First-principles data

formula, system, functional, remark, result
adlayer of MoCp on Mo/Si-terminated tetragonal MoSi2(110), slab cell with a surface area of 1.61 nm², rev-vdW-DF2, "not checked against measurements; at best metastable in rev-vdW-DF2; a forced packing, past saturation; lies above a mixture of thinner and denser layers in rev-vdW-DF2", "E_f per adsorbate at 5.0 nm⁻² (average, referenced to Mo(s), CH4(g) and H2(g)) 5.74 eV"
fluorinated α-Al2O3(0001) with 10.2×10¹⁴ F/cm², "reaction Al* + 3 F* + 2 Si(CH3)3(OCH3)(g) → Al vacancy + AlF(OCH3)2(g) + 2 SiF(CH3)3(g) at a top Al atom (originally bonded to 3 F and 3 O), rebuilt surface geometry, in-plane cell area 1.37 nm²", r²SCAN+rVV10, "this method missed its lab check on which materials etch; the starting site has a lower form; the surface has many rebuilt forms, and lower ones may exist", net reaction energy per atom removed 4.64 eV